Computed values

| Compound | Case | Method | Remark | Passivation reaction energy (negative if exothermic) exchanging atoms with Ge and α-Ga (Fermi level at mid-gap of In0.5Ga0.5As) [eV] |
|---|---|---|---|---|
| a Ga dangling bond (backed by two As and one O) with Ge in place of the Ga near the interface of Al2O3 on cation-terminated In0.5Ga0.5As(001) | 0.4 Å into the In0.5Ga0.5As from interface 1, the upper cation-terminated (001) face of In0.5Ga0.5As against Al2O3 | r2SCAN | one site in one model; not checked against measurements | 0.64 |